{"formula": "atomic F on the Sc-terminated ScSi(010) surface", "case": "axes c < a < b, 1.7 F atoms/nm², most stable site", "xc": "BEEF-vdW on rescaled rev-vdW-DF2 geometries", "remark": "the same calculation in rev-vdW-DF2 missed its lab check on pure metals", "adsorption energy of F from gaseous HF with release of ½ H2(g), negative for exothermic adsorption [eV]": -2.30}
{"formula": "atomic C on the Si/Ti-terminated C54-TiSi2(131) surface", "case": "lattice labelled with a < b < c, θ = 1.4 C atoms nm⁻², preferred site", "xc": "RPBE on rescaled rev-vdW-DF2 geometries", "remark": "the same calculation in rev-vdW-DF2 missed its lab check on pure metals", "C adsorption energy relative to gas-phase CH4 − 2 H2 (negative = exothermic) [eV]": 2.06}
{"formula": "B adsorbed on Si-terminated ZrSi2(021)", "case": "lattice axes ordered c < a < b, 1.6 B/nm², energetically most favourable site", "xc": "RPBE on rescaled rev-vdW-DF2 geometries", "remark": "the same calculation in rev-vdW-DF2 missed its lab check on pure metals", "Ead of B with μ_B = E(BH3) − (3/2) E(H2) (gas-phase molecules, negative if exothermic) [eV]": -0.52}
{"formula": "one He atom on free-standing monolayer 1H-MoS2 with a vacancy of one Mo and all its six S neighbours", "xc": "RPBE-D3(0) on r2SCAN+rVV10 geometries", "remark": "r2SCAN+rVV10 missed its lab check on the few such cases measured", "Ead at the equilibrium physisorption distance (negative means bound) [eV]": -0.033}
{"formula": "atomic S adsorbed on tetragonal WSi2(112) with Si termination", "case": "sulfur coverage of 1.2 nm⁻², most stable position", "xc": "r2SCAN+rVV10 on rescaled rev-vdW-DF2 geometries", "remark": "the same calculation in rev-vdW-DF2 missed its lab check on pure metals", "E_ads(S) vs. H2S(g) − H2(g) (exothermic if < 0) [eV]": -1.34}
{"formula": "atomic N on the Mo/Si-terminated tetragonal MoSi2(110) surface", "case": "nitrogen coverage of 1.9 nm⁻², most stable position", "xc": "rev-vdW-DF2", "remark": "this method missed its lab check on pure metals", "Ead of N with μ_N = E(NH3) − (3/2) E(H2) (gas-phase molecules, negative if exothermic) [eV]": -0.44}
{"formula": "one N2 molecule on free-standing graphene with a divacancy", "xc": "r2SCAN+rVV10", "remark": "r2SCAN+rVV10 missed its lab check on the few such cases measured; the molecule can also react with the sheet", "Ead at the equilibrium physisorption distance (negative means bound) [eV]": -0.131}
{"formula": "bare GaAs(110) surface", "case": "reaction P2(g) → P2* (adsorption of a growth species), 1.35 nm² simulation cell", "xc": "r2SCAN+rVV10", "remark": "not checked against measurements", "ΔE_ads (negative when energetically favorable) [eV]": -1.05}
{"formula": "one He atom on free-standing monolayer h-BN with a 13-atom hole (the three rings about one B) whose 9 rim atoms each carry one H", "xc": "HSE06-D3(BJ) on r2SCAN+rVV10 geometries", "remark": "r2SCAN+rVV10 missed its lab check on the few such cases measured", "Ead at the equilibrium physisorption distance (negative means bound) [eV]": -0.025}
{"formula": "single H2 molecule on an intact free-standing monolayer of trigonal-prismatic (1H) WSe2", "xc": "HSE06-D3(BJ) on r2SCAN+rVV10 geometries", "remark": "r2SCAN+rVV10 missed its lab check on the few such cases measured", "Ead at the equilibrium physisorption distance (negative means bound) [eV]": -0.051}
{"formula": "clean InAs(111)B-(2×2) surface", "case": "reaction GaCH3(g) → GaCH3* (adsorption of a growth species), 1.92 nm² simulation cell", "xc": "RPBE//r2SCAN+rVV10", "remark": "not checked against measurements; includes a rearrangement of the surface", "ΔE_ads (negative when energetically favorable) [eV]": -1.08}
{"formula": "F adsorbed on Co/Si-terminated CoSi(100)", "case": "fluorine coverage of 1.3 nm⁻², most stable position", "xc": "rev-vdW-DF2", "remark": "this method missed its lab check on pure metals; the clean slab may be magnetic", "adsorption energy of F from gaseous HF with release of ½ H2(g), negative for exothermic adsorption [eV]": -1.17}
{"formula": "phosphorus atom adsorbed on the (10-11) surface of ruthenium", "case": "phosphorus coverage of 1.5 nm⁻², most stable position", "xc": "BEEF-vdW on rescaled rev-vdW-DF2 geometries", "remark": "the same calculation in rev-vdW-DF2 missed its lab check on pure metals", "Ead of P with μ_P = E(PH3) − (3/2) E(H2) (gas-phase molecules, negative if exothermic) [eV]": -2.77}
{"formula": "boron atom adsorbed on the (100) surface of rhodium", "case": "boron coverage of 1.7 nm⁻², most stable position", "xc": "r2SCAN+rVV10 on rescaled rev-vdW-DF2 geometries", "remark": "the same calculation in rev-vdW-DF2 missed its lab check on pure metals", "Ead of B with μ_B = E(BH3) − (3/2) E(H2) (gas-phase molecules, negative if exothermic) [eV]": -2.47}